Simulation summary

[r2SCAN+rVV10] Au(111) (clean surface), surface Au atom (bonded to 9 Au, and to N of the adsorbate; 0.2 Å above the adsorbate-free surface's top heavy atom; one of 2 alike) beside the adsorbed product of the step SiMe3(NMe2) → SiMe3* + NMe2*, at a coverage of 0.86/nm² (remark: the real surface's full reconstruction is left out; the product may have lower forms): shortest bond length Au-Au = 2.89 Å, longest bond length Au-Au = 3.10 Å, bond length Au-N (to the adsorbate) = 2.27 Å